PET-MAD-S 1.6 (machine-learned potential) predicts that ScIn3N4 (space group P-43m) has a Hill shear modulus of 51.46 GPa, a Young's modulus E in the Hill approximation of 137.0 GPa, an elastic stiffness coefficient c11 of 171.3 GPa, an elastic stiffness coefficient c12 of 117.1 GPa, an elastic stiffness coefficient c44 of 78.90 GPa and a νH of 0.331.
Stillinger-Weber (force field) predicts that Cd3Zn2S2Te3 (space group Imm2) has a Hill shear modulus of 19.76 GPa, a Young's modulus E in the Hill approximation of 52.73 GPa, a νH of 0.334, a vL (polycrystal) of 3.800 km/s, a S-wave velocity of the polycrystalline material of 1.896 km/s and a Debye temperature from elastic constants of 209.4 K.
PET-OMat-S (machine-learned potential) predicts that Rh3Co (space group P63/mmc) has a Hill shear modulus of 95.43 GPa, a Young's modulus E in the Hill approximation of 249.5 GPa, an elastic stiffness coefficient c11 of 355.3 GPa, an elastic stiffness coefficient c12 of 138.9 GPa, an elastic stiffness coefficient c13 of 142.4 GPa and an elastic stiffness coefficient c33 of 385.1 GPa.
r2SCAN predicts that CaAl2As2 (space group P63/mmc) has a Hill shear modulus of 45.40 GPa, a Young's modulus E in the Hill approximation of 110.3 GPa, an elastic stiffness coefficient c11 of 131.6 GPa, an elastic stiffness coefficient c12 of 34.13 GPa and an elastic stiffness coefficient c13 of 31.76 GPa.